DFT results

formula  symmetry  system  theory  result
wurtzite GaN  -  copper replacing gallium, charge 0, spin 1, about Cs symmetry, nucleus: Ga with 4 N at 1.91 to 1.95 Å, 3.22 Å from the atom with the most spin, mean of 2 alike  DFT-HSE06  e²qQ/h for ⁶⁹Ga -6.48 MHz; electric field gradient asymmetry parameter 0.60; spin-up minus spin-down electron count in the atom's Voronoi cell -0.002 electrons; local s-channel spin population (PAW-sphere projection) -0.001 electrons; p-projected spin magnetization within the atom's PAW sphere -0.002 electrons; d contribution to the site's PAW-sphere spin magnetisation 0.002 electrons
β-Ga2O3  C2/m  gallium vacancy complexed with germanium replacing gallium, charge 0, spin 1, on the Ga site with 4 O at a mean 1.84 Å and the Ga site with 4 O at a mean 1.84 Å, about C2h symmetry, nucleus: Ga with 6 O at 1.92 to 2.11 Å, 3.47 Å from the atom with the most spin, mean of 2 alike  r²SCAN on HSE06 geometries  e²qQ/h for ⁶⁹Ga 12.6 MHz; spin-up minus spin-down electron count in the atom's Voronoi cell -0.001 electrons
indium gallium zinc oxide InGaZnO4  P2/m  technetium replacing gallium, Ga and Zn ordered in rows, charge +3, spin 1/2, about Cs symmetry, nucleus: Ga with 4 O at 1.84 to 1.91 Å, 3.3 Å from the atom with the most spin  DD-PBE0 on HSE06 geometries  e²qQ/h for ⁶⁹Ga 11.5 MHz; spin-up minus spin-down electron count in the atom's Voronoi cell 0.005 electrons